Computed values

Q: What does r2SCAN+U give for CaMn2O4 (Pnma)?
A: The ΔEf is -2.42 eV/atom.

Task: estimate the r2SCAN result for MgB12C2 (C2/c).
Answer: theoretical density 2.67 g/cm3, energy relative to competing phases -38 meV atom⁻¹ and atomization energy per atom 6.28 eV/atom

Q: What does r2SCAN+U give for FeInV2O8 (Pnnm)?
A: The shear elastic modulus is 50 GPa and the Young's modulus E is 128 GPa.

Q: What does r2SCAN+rVV10 give for CuIn31P31I (R3m)?
A: The ΔEf is -0.34 eV/atom.

Task: estimate the r2SCAN+rVV10 result for the (20-21) surface of Ba2CuSi3 (P6/mmm).
Answer: surface energy 0.89 J m-2

Task: estimate the r2SCAN result for Ba3PbSn4O12 (P4mm).
Answer: atomic volume 14.0 A^3/atom

Q: What does r2SCAN+U give for Cu3Ge2Nb2O12 (Pn-3)?
A: The calculated volume deformation potential aV of the bandgap is -1.25 eV, the band gap pressure coefficient is 5.3 meV per GPa, the calculated change in the minimum direct gap per unit volumetric strain is -1.25 eV and the relative increase in magnetic moments upon 1% volume expansion is 0.08 %.

Task: estimate the r2SCAN result for L21 Ru2VSi (no spin).
Answer: atomic volume 12.7 A^3/atom

Q: What does PBEsol give for NaLa2Lu3 (P-3m1)?
A: The incompressibility is 30 GPa.

Task: estimate the HSEsol result for Cs16Ag7Bi8IrBr48 (I4/m).
Answer: atomic volume 34.8 A^3/atom

Task: estimate the r2SCAN result for the (112) surface of Li4NH (I4_1/a).
Answer: E_vac − E_VBM 2.99 eV

Task: estimate the r2SCAN result for WPF5 (P-1).
Answer: theoretical density 4.24 g/cm3, energy relative to competing phases 201 meV atom⁻¹ and atomization energy per atom 4.50 eV/atom

Task: estimate the r2SCAN+rVV10 result for the point defect H_i in LiCdBi (F-43m).
Answer: binding energy of a single interstitial H atom -0.94 eV and volume change on inserting one H atom 8.5 Å³

Task: estimate the r2SCAN result for Ta3Ru12Ga10Ge (Cmmm).
Answer: atomic volume 14.1 A^3/atom

Q: What does r2SCAN give for Zn4Be3Ge3O12S (P-43n)?
A: The incompressibility is 125 GPa.

Q: What does r2SCAN give for the point defect V_Ga^0 in Li7MgGa3Al4O15 (C2/m)?
A: The ΔM_tot per vacancy is 3 μ_B.

Q: What does r2SCAN give for Sc2Hf2N (P4/mmm)?
A: The ΔEf is -0.70 eV/atom.

Q: What does r2SCAN give for InAl4N5 (I-4)?
A: The total magnetic moment per atom is 0.00 μB/atom.

Task: estimate the HSE06 result for orthorhombic Sc2Mo3O12.
Answer: calculated band-gap energy 5.14 eV

Q: What does r2SCAN give for the (001) surface of ScGa3Al2 (P4/mmm)?
A: The E_vac − EF is 4.46 eV.

Q: What does r2SCAN give for SrRu2O4 (P2_1/m)?
A: The ΔEf is -1.57 eV/atom.

Task: estimate the r2SCAN+rVV10 result for the (100) surface of CuHgBeGaTe4 (I-4).
Answer: surface energy 0.54 J m-2

Q: What does r2SCAN give for CaCu2O4 (P4_2/mmc)?
A: The theoretical density is 4.30 g/cm3, the energy relative to competing phases is 138 meV atom⁻¹ and the atomization energy per atom is 4.40 eV/atom.

Task: estimate the r2SCAN+U+rVV10 result for Cu2Ti5O12 (P2_1/c).
Answer: shear elastic modulus 91 GPa and Young's modulus E 238 GPa